First-principles data

According to r2SCAN, La2NiGeN (P21/m) has a second-order elastic constant C46 of -3.7 GPa. At the r²SCAN+U+rVV10 level, rubidium zinc nickel chloride (RbZnNiCl6) (C2) shows a CBM effective mass of 4.80 mₑ. At the r²SCAN+rVV10 level, barium tin sulfide (Ba3SnS5) (I4/mcm) shows a Pugh ratio (K/G) of 1.66, a longitudinal speed of sound of 4.06 km s⁻¹, a speed of sound (transverse waves) of 2.35 km s⁻¹, a mean sound speed of 2.61 km s⁻¹, a ΘD of 255 K and a minimum lattice contribution to the thermal conductivity of 0.53 W/(m·K). At the r2SCAN level, RbSc(SO4)2 (P-3m1) shows an electron mass m* in the basal (ab) plane of 1.1 mₑ and an effective mass of electrons along the crystallographic c axis of 16 mₑ. At the r2SCAN level, intermetallic Sc4MgRu (P4/mmm) shows a net spin moment of 0.0 μB/atom. According to r2SCAN, intermetallic Ti5NbRu6 (Immm) has an average volume per atom of 15 A^3/atom. At the r²SCAN+U level, potassium manganese fluoride (K3MnF6) (P2_1/c) shows an electron density-of-states effective mass of 11 mₑ, a CB effective density of states at 300 K of 9.2e+20 cm⁻³, an energy distance to the next-lowest conduction band with the same spin orientation of 0.00 eV, an absolute energy difference between the majority- and minority-spin conduction band edges of 2.08 eV, an effective mass of holes of 10 mₑ and a hole density-of-states effective mass of 12 mₑ. According to GW (G0W0@r²SCAN), potassium sulfhydrate (P2_1/m) has a calculated Eg (direct) of 5.95 eV, a QP renormalization factor Z_VBM of 0.79 and a CBM quasiparticle weight Z of 0.85. According to r²SCAN+U, gadolinium iron oxide (Gd3FeO6) (Cmc2_1) has a zz component of the Fe electric-field-gradient tensor in its principal axis system of -5.17 ×10²¹ V/m² and a ηQ(Fe) of 0.25. According to r2SCAN, intermetallic V5Ir4Pd (P4/mmm) has a ΔEf of -0.5 eV atom⁻¹. At the r2SCAN level, Ca2Pd3Pt (R-3m) shows a Pd 4d electron count per atom (filled states) of 9.5, a barycentre of the filled part of the Pd 4d band referenced to the Fermi energy of -2.94 eV, a Pt 5d electron count per atom (filled states) of 9.3 and a barycentre of the filled part of the Pt 5d band referenced to the Fermi energy of -3.09 eV. According to r²SCAN+rVV10 shifted to the HSE06 gap, C6H2CaO4S (Pbcm) has a n∞ of 1.89, a high-frequency dielectric constant of 3.57, an index of refraction at 589 nm of 1.96, a long-wavelength birefringence of 0.383, a birefringence at 589 nm of 0.467 and an Abbe number Vd of 15.